Calculated properties

Compound & Space group & Case & Theory & Remark & Result \\
\hline
(100)-oriented Al$_7$Ga$_5$ surface & C2/m, #12 & 13.1-Å-thick slab & r2SCAN+D4+SOC & doubtful: it includes the strain energy of another functional's geometry & surface energy per unit area 0.9 J/m2 \\
RhNiCu2 & R-3m & (11-20) surface, 7.7 Å film & r2SCAN meta-GGA & - & surface energy per unit area 2.1 J/m2 \\
CuSr$_2$P$_2$O$_8$ & C2/m, #12 & point defect $\mathrm{V_{O}}^{0}$ (site 1 of 3), 26-atom simulation cell & HSEsol & not the ground state; doubtful & computed largest eigenvalue gap in the neighborhood of the Fermi level 2.060 eV \\
VPO$_5$ & P4/nmm, #129 & two-dimensional (2D) nanosheet, 2 ML & DFT-LDA & - & cleavage energy 0.5 J/m2 \\
(11-20)-oriented CdTlSbCl$_6$ surface & P312, #149 & 6.8-Å-thick slab & r2SCAN meta-GGA & - & mean distance to the closest neighbouring atom 2.513 Å; geometric slab thickness excluding atomic radii 5.991 Å; separation of the closest pair of atoms 2.406 Å \\
Zn$_2$Cd$_3$S$_3$Te$_2$ & I-4m2, #119 & - & GGA-PBEsol & - & electron effective mass m* 0.09 m0 \\
NiAl2O4 & I41/amd & Te substituting for Al, 1 in 8 & GGA-PBEsol & - & c-axis lattice parameter 8.145 Å; ⟨d⟩ from the doped site to its 6 NNs 2.174 Å; relative change in volume per atom 5.118 % \\
(110)-oriented CuAgHf$_2$ surface & P4mm, #99 & 7.0-Å-thick slab & r2SCAN meta-GGA & - & mean distance to the closest neighbouring atom 2.737 Å; geometric slab thickness excluding atomic radii 4.831 Å; separation of the closest pair of atoms 2.627 Å \\
(100)-oriented PtLaBN surface & P4/nmm, #129 & 9.5-Å-thick slab & r2SCAN meta-GGA & - & surface energy per unit area 1.7 J/m2 \\
Ag$_4$AuPd & C2/m, #12 & - & optPBE-vdW & doubtful: it includes the strain energy of another functional's geometry & enthalpy of formation -0.1 eV per atom \\
Sc4S3 & Cmmm & - & MACE-MPA-0 (machine-learned potential) & - & mean atomic volume 19 Å³ per atom \\
AlRu$_4$Sc$_2$Mg & P4/mmm, #123 & point defect $\mathrm{Sn_{Al}}$, 1 out of 4 & HSE06 hybrid DFT & - & substitution energy 0.3 eV \\